DFT results

r2SCAN run on Ca2Au5Ga4 (Fmmm) finished: quadrupole coupling size (Ga) = 29.4 MHz, highest NQR line (Ga) = 16.1 MHz
r2SCAN run on Hf₂Sn (No. 65) finished: permittivity at 633 nm (ε1) = 1.0, permittivity at 633 nm (ε2) = 22
r2SCAN run on Y₂Mg₃Ga₄ (No. 64) finished: energy of formation = -0.40 eV/atom
r2SCAN run on ZrPd₅Al (No. 123) finished: electrons per atom (filled shells, Zr 4d) = 2.8, band centre from the Fermi level (filled shells, Zr 4d) = -3.02 eV, electrons per atom (filled shells, Pd 4d) = 9.3, band centre from the Fermi level (filled shells, Pd 4d) = -3.17 eV, electrons per atom (filled shells, Al 3p) = 2.1, band centre from the Fermi level (filled shells, Al 3p) = -3.19 eV